crystal & space group & system & theory & result \\
\hline
PtIrCa$_{4}$ (001) & C2/c & film thickness 5.2 Å & DFT-LDA & average DOS within approximately ±0.2 eV of the Fermi level 0.378 states/eV per atom \\
SnPbS$_{2}$ & P2$_{1}$/c & free-standing 2D crystal, 2-layer stack & rVV10 & cleavage energy E$_{cl}$ 0.6 J/m^2 \\